CdZn2O3 [P3m1] was studied in r²SCAN, where its cell volume per atom equals 13.1 Å³ per atom.
Within WC, CGe2SiSn4 [#38] (uniaxial strain ∥ [100]: +1.6%, transverse dimensions constant) is found to have a N(E) within ~0.2 eV of EF of 0.220 states/eV per atom.
Within PBEsol, NiSi4Ti [#123] is found to have a N(E) within ~0.2 eV of EF of 0.360 states/eV per atom, an arithmetic mean of the Voigt and Reuss shear moduli of 98.61 GPa, an E_VRH of 242.4 GPa, an elastic stiffness c11 of 240.1 GPa, an elastic stiffness c12 of 96.11 GPa and an elastic stiffness c13 of 100.2 GPa.
Mo2Si4TiV [#25] was studied in r²SCAN, where its N(E) within ~0.2 eV of EF equals 0.520 states/eV per atom.
Within HSE06, MgZn2Be3As3H3 [R3] is found to have a N(E) within ~0.4 eV of EF of 0.085 states/eV per atom and a highest phonon frequency at q = 0 for the cell used in the calculation of 1532 cm-1.
AuCaSbSr [#216] was studied in BEEF-vdW, where its elastic stiffness c44 equals 15.17 GPa, its polycrystalline Poisson's ratio ν (Hill average) equals 0.260, its aggregate compressional wave velocity VP equals 3.246 km s⁻¹, its shear sound speed (polycrystalline) equals 1.850 km s⁻¹ and its Debye temperature (elastic) equals 197.7 K.
Within mBEEF, Na2InAsIBr5 [P1] is found to have a direction-averaged hole mass mh (harmonic mean) of 0.362 mₑ.
Within PBEsol, InAlGa2As4 [I-4] is found to have a cell volume per atom of 24.0 Å³ per atom.
Within HSE06, AuBaZn2 [#166] is found to have a N(E) within ~0.2 eV of EF of 0.504 states/eV per atom, a mean carrier speed at the Fermi energy of 6.274 10⁵ m/s, an arithmetic mean of the Voigt and Reuss shear moduli of 14.79 GPa, an E_VRH of 40.01 GPa, an elastic stiffness c11 of 103.2 GPa and an elastic stiffness c12 of 43.99 GPa.
Within PBEsol, ScZn2 [#189] is found to have an electron-phonon resistivity at 300 K of 38.7 μΩ·cm.
Within PBEsol, Cr5Ru3 [#123] is found to have a cell volume per atom of 12.1 Å³ per atom.
As8GeMg4Sn3 [#1] was studied in r²SCAN, where its me* equals 0.10 mₑ.
AgIn2AsS2 [I-4m2] (at 1 GPa) was studied in SevenNet-0 (machine-learned potential) (remark: without LO-TO splitting), where its highest-frequency Γ mode without LO–TO splitting equals 265 cm-1.
O8Sn3Zr [#47] was studied in PBEsol, where its Debye temperature (elastic) equals 534.9 K.
Within MACE-MPA-0 (machine-learned potential), EuIO4P2 [#123] is found to have an E_f of -1.40 eV/atom.
Within PBEsol, S3SbY [#11] (remark: doubtful) is found to have a total (electronic + ionic) dielectric constant of 29.3.